α-cristobalite SiO2(101) with 4.9 NH2 per nm², etch step (*O)3SiF + HF(g) + H2O(g) → (*O)2SiF2 + *OH + H2O(g) (HF breaking the Si-O back bond, with H2O as the proton's relay), 1.63 nm² cell by rev-vdW-DF2//r2SCAN+rVV10 (remark: not checked against measurements; a proton is already shared or passed in the adsorbed state; other bonds change too; the surface is metastable, as it has a lower form) → coadsorption energy E_coads of both reactant molecules (negative = bound) -1.18 eV